Simulation summary

[PBEsol on HSE06 geometries] wurtzite AlN [P63mc], Si_Al–Zr_Al pair, charge 0, spin 1, about C1 symmetry, nucleus: Al with 4 N at 1.87 to 1.92 Å, 2.88 Å from the atom with the most spin (remark: the isotropic part lacks core polarization): isotropic ²⁷Al hyperfine coupling a = 11.8 MHz, axial ²⁷Al hyperfine coupling b (A∥ = a + 2b) = 0.65 MHz